compound  symmetry  system  theory  remark  result
(101)-oriented α-cristobalite SiO2 with surface concentrations of 2.4 × 10¹⁴ OSi(CH3)3/cm² and 2.4 × 10¹⁴ OH/cm²  -  C atom (in C5H2F6O2; bonded to H and 2 C) of reacted hexafluoroacetylacetone (enol) (turned into C6H5F6O2 (with CH3 from the slab, on Si)), surface coverage 0.61 nm⁻²  HSE06 ΔSCF on r²SCAN+rVV10 geometries  its lab check passed, but had no case like this; one of several forms of this termination; other products may be lower  core-level C 1s binding energy (from the vacuum level of the adsorbate-free surface, calibrated to one measured line) 289.64 eV
TiAlN2  I41/amd  interstitial Cu, an ordered alloy  DFT (r2SCAN)  -  Bader charge of Cu 0.09 e; magnetic moment of Cu 0.0 μB; relaxation volume 18.5 Å³; shortest Cu-N distance 1.85 Å; shortest Cu-Al distance 2.12 Å; shortest Cu-Ti distance 2.24 Å
anatase-type TiO2 containing 1 oxygen vacancy and 2 Ti-site B for every 8 formula units  -  most stable of the configurations tested, unstressed P1 structure, axes as in ideal anatase with a ≤ b, single-domain constant-strain values at 0 K  DFT (PBEsol)  the same calculation in r2SCAN+rVV10 missed its lab check; the anatase cell is probably only metastable; the cell is polar, so this may be a frozen ferroelectric's response  permittivity between fields of ±1 MV/cm (along a) 42.7; polarization induced by 1 MV/cm (along a, in the stiffer sense) 3.55 μC/cm²; energy density stored at 1 MV/cm (along a, in the stiffer sense) 1.72 J/cm³; polarization induced by 1 MV/cm (along a, in the softer sense) 3.84 μC/cm²; energy density stored at 1 MV/cm (along a, in the softer sense) 1.90 J/cm³
amorphous InGaZnO4  -  Zn atom (neighbours O at 1.98, 2.12, 2.14 and 2.20 Å; H at 1.64 Å; nearest metal Zn at 2.69 Å; 1.64 Å from the defect) at an O vacancy holding one H (charge -1; as H on metal; the missing O was bonded to 1 In, 1 Ga and 2 Zn; nearest metals Zn at 1.9 Å, Zn at 2.1 Å, In at 2.7 Å, Ga at 2.7 Å and Zn at 3.1 Å)  LAK ΔSCF on r²SCAN geometries  not checked against measurements; a learned potential made the glass; metals trap two of the electrons, and in HSE06 such forms are almost never as stable as charge +1; without the cell's charged background, about 0.2 eV higher per unit of positive charge  core-level Zn 2p binding-energy shift (relative to its element's mean in the defect-free film) 0.05 eV
Ni(111) with adsorbed CH2C(OH)CHCO  -  -  optB88-vdW//rev-vdW-DF2  the same calculation in rev-vdW-DF2 missed its lab check  adsorption energy (negative if bound) -2.32 eV; formation energy (against CH4(g), H2O(g) and H2(g)) 4.58 eV
a-Al2O3 (7.2 OH/nm²)  -  reaction C2H5S* → C2H4 + S* + H* at a full inhibitor layer of ethanethiol (bound by EtSH + OH* → C2H5S* + H2O; 4.5 per nm²), 1.11 nm² periodic slab model  transition-state theory on optB88-vdW//r²SCAN+rVV10  r2SCAN+rVV10 missed its lab check on layers' densities and losses; one patch of a glass that a learned potential made; the slab has a lower form; with estimated vibrations  log10 of the rate constant of the forward reaction in s⁻¹ (250 °C) -8.2
diffusion of the W vacancy along the coincidence interface of tetragonal WSi2(110) with N-terminated TiN(111)  -  4:9 heterointerface supercell, azimuthal angle 0.2°, misfit strain of 1.2% and 0.4% accommodated in TiN  DFT (PBEsol)  the same calculation in r2SCAN missed its lab check; an idealized interface  segregation energy from the same defect in bulk WSi2 (negative if bound) -2.28 eV
amorphous Al2O3 between W(110) electrodes with 6.2 more O per nm²  -  W atom (bonded to 1 O at 2.08 Å and 9 W at 2.58 to 3.21 Å; in the electrode's outer plane) in a stack  r²SCAN ΔSCF  atoms' shifts narrowly missed their lab check; one small model of the interface; the stack has a lower, rebuilt form  core-level W 4f7/2 binding energy (from the Fermi level, calibrated to one measured line) 30.91 eV; core-level W 4f binding-energy shift (relative to the mean line inside the electrode) -0.20 eV
m-HfO2  -  Zr-on-Hf substitution, ground-state configuration in each charge state  DD-r²SCAN  not checked against measurements  relaxation volume (charge 0) 0.6 Å³; slope of the formation energy with tensile biaxial strain in the (001) plane (charge 0) -13 meV/%; slope of the formation energy with tensile strain under uniaxial stress along [100] (charge 0) -3 meV/%
TiN(111), with a full layer of O in the places of the next N, after adsorbing 19.4 Cl per nm²  -  reaction 1/2 Cl2(g) → Cl(surface), in-plane supercell area: 0.93 nm2  RPBE//r²SCAN+rVV10  not checked against measurements; a rebuilt layer, which a real surface needn't reach  mean reaction energy (from zero up to this coverage) -0.88 eV; mean reaction energy (from 12.9 per nm² up to this coverage) -0.46 eV
otherwise clean Si0.75Ge0.25(001)-(2×1) coherently strained to Si (−1.0% strain)  -  reaction H* + H* → H2(g) (recombinative desorption) at neighbouring atoms of two dimers in one row (Si-H and Ge-H), 2.36 nm² simulation cell  transition-state theory on rev-vdW-DF2//r²SCAN+rVV10  r2SCAN+rVV10 missed its lab check on barriers; one random arrangement of the alloy  log10 of the rate constant of crossing the barrier in s⁻¹ (400 °C) 3.2; log10 of the rate constant of crossing the barrier in s⁻¹ (600 °C) 5.5; log10 of the rate constant of crossing the barrier in s⁻¹ (800 °C) 7.0; log10 of the rate constant of crossing the barrier in s⁻¹ (1000 °C) 8.0
Sc- and Ta-codoped o-HfO2 (Pca2₁), Sc at 12.5% and Ta at 12.5% of the cation sublattice  -  unstressed, one Hf24Sc4Ta4O64 SQS, +P to −P along the lowest unconstrained path located, 32 f.u. switched  r²SCAN+rVV10  not checked against measurements  switching barrier 54.3 meV per formula unit
an isolated pair of neutral Cl and La atoms  -  lowest electronic state found, classical scattering by the repulsive part of the potential, by centre-of-mass energy  scalar-relativistic PBE0  not checked against measurements  momentum-transfer cross section (at 100 eV) 4.74 Å²; momentum-transfer cross section (at 300 eV) 2.83 Å²; momentum-transfer cross section (at 1000 eV) 1.39 Å²; momentum-transfer cross section (at 3000 eV) 0.679 Å²
GaN(10-10) facet whose top Ga atoms each carry one NH2 and whose top N atoms each carry one H  -  etch step *NH + HCl(g) → Cl (on 1 Ga) + *NH-H (HCl splitting its H-Cl bond), lateral cell size: 0.99 nm²  transition-state theory on HSE06-D3(BJ)//r²SCAN+rVV10  not checked against measurements; a barrierless path may exist; a higher saddle may lie on the way; the saddle covers only a later part of the step  log10 of the rate of crossing the barrier in s⁻¹ (from the gas at 1 Torr, per free site, 25 °C) -18.0; log10 of the rate of crossing the barrier in s⁻¹ (from the gas at 1 Torr, per free site, 250 °C) -9.3; log10 of the rate of crossing the barrier in s⁻¹ (from the gas at 1 Torr, per free site, 600 °C) -4.6
Ni–Ag pair (neutral atoms, isolated)  -  lowest state found, referenced to the free atoms  scalar-relativistic PBE0  not checked against measurements  interaction energy (0.7 Å apart) 588.0 eV; interaction energy (0.8 Å apart) 348.1 eV; interaction energy (0.9 Å apart) 215.8 eV; interaction energy (1 Å apart) 136.5 eV; interaction energy (1.1 Å apart) 86.85 eV; interaction energy (1.2 Å apart) 55.21 eV
bixbyite In2O3  #206  Ga-O pair (Ga_In–O_i), charge state 0, C1 symmetry  PBEsol at r²SCAN's lattice  -  bond length O-O (at the defect) 1.477 Å
dissociation of H from adsorbed SiH3OC(CH3)(CHC(CH3)(O)), leaving SiH2OC(CH3)(CHC(CH3)(O))* with H* also adsorbed, at Co(0001)  -  -  RPBE//rev-vdW-DF2  a lower, chelated state may have been missed; the path may rise further; it probably has a faster way to split; only an estimate, as no saddle converged; further bonds break past the saddle; the reactant is unbound in this method, so this means little  activation barrier from the adsorbed reactant 0.18 eV
wurtzite Al0.75Sc0.25N:Zn (6.25% of cation sites) with compensating N vacancies (2.08% of N sites)  -  0 GPa, Al33Sc12Zn3N47 quasirandom supercell, single configuration  DFT (PBEsol)  not checked against measurements  lattice constant a 3.240 Å; lattice constant c 5.028 Å
tetragonal (P42/nmc) Hf0.5Zr0.5O2 with C on 3.12% of the cation sites  -  stress-free, one quasi-random Zr16Hf15CO64 cell  hybrid DFT (HSE06)  not checked against measurements; the tetragonal cell is distorted, and is tetragonal only on average  mean optical permittivity 4.48
ruthenium at the [1-10] tilt Σ11 (113) symmetric coincidence-site-lattice grain boundary in FCC Ir  -  solute at the most compressed Ir site of the GB, 1 atom per 0.86 nm²  DFT (r2SCAN)  this method missed its lab check  segregation energy from a substitutional site in bulk Ir (negative if bound) -0.01 eV
reaction Ti(CH3NCH2)* → Ti* + CH3NCH2* on Si-terminated C54-TiSi2(111)  -  -  optB88-vdW//rev-vdW-DF2  this method puts whole depositions too far uphill  reaction energy (each species adsorbed separately) 0.16 eV
gas-phase unimolecular decomposition of the InCl3(CO) cation to InCl2(CO) + Cl⁺  -  -  ωB97M-V//ωB97X-D3(BJ)  not checked against measurements  dissociation energy at 0 K 6.20 eV
dissociation of an isolated C2F5I molecule into C2F5 and I⁻ upon capture of a free electron  -  parent molecule: pentafluoroiodoethane  CCSD(T)//ωB97X-D3(BJ)  not checked against measurements  thermochemical threshold energy at 0 K -0.73 eV
Ni(MeCp)2 adsorbed on bare Cu(111)  -  coverage 1.14 per nm², intact  vdW-DF2  the same calculation in r2SCAN+rVV10 missed its lab check  adsorption energy (negative if bound) -0.66 eV